Computed values

trimethylgermanium dimethylamide (200 °C) by our DFT code (PBE-D3) -> saddle energy on oxide 0.00 eV, reaction energy on oxide -0.55 eV
GeMe3(N1CCCC1), 250 °C by our DFT code (PBE-D3) -> saddle energy on oxide 0.00 eV, reaction energy on oxide -0.49 eV, log10 of the selectivity for oxide 7.75, log10 of the slower surface's coated share -7.26
GeH2(OMe)(NH2), 200 °C by our DFT code (PBE-D3) -> saddle energy on oxide 0.05 eV, reaction energy on oxide -0.31 eV, log10 of the selectivity for oxide 5.48, log10 of the exposure that coats the hole, in Pa·s 2.36
dimethylmethoxysilane at 210 °C by PySCF (B3LYP, small basis) -> saddle energy on oxide 0.98 eV, reaction energy on oxide -0.18 eV, log10 of the exposure that coats the hole, in Pa·s 12.7, log10 of the slower surface's coated share -3.00
B(C(F)(F)C(F)(F)F)FCl at 150 °C by B3LYP-D3(BJ) -> saddle energy on oxide 0.05 eV, reaction energy on oxide -0.78 eV
(CH3)2BCl (T = 100 °C) by PySCF (B3LYP, small basis) -> saddle energy on oxide 0.42 eV, reaction energy on oxide -0.28 eV, log10 of the selectivity for oxide -2.99
SiH2Cl(SMe), 300 °C by B3LYP-D3(BJ) -> saddle energy on oxide 0.57 eV, reaction energy on oxide -0.37 eV
SiHF2(NMe2), 450 °C by B3LYP-D3(BJ) -> saddle energy on oxide 0.30 eV, reaction energy on oxide -0.64 eV